DFT results

Within r2SCAN+rVV10, the reaction MoO2Cl2 → MoOCl2* + O* at a full inhibitor layer of (dimethylamino)trimethylsilane (bound by SiMe3(NMe2) → SiC5H14N* + ½ H2; 2.0 per nm²) on clean (111) surface of rhodium (0.99 nm² cell) (remark: r2SCAN+rVV10's magnetism here may be an artefact; the inhibitors move aside, over an unknown barrier) is found to have a Bader net atomic charge of the reacting Rh at the saddle point of 0.24 e, a Bader net atomic charge of the reacting Mo at the saddle point of 1.83 e and a Bader net atomic charge of the reacting O at the saddle point of -0.88 e.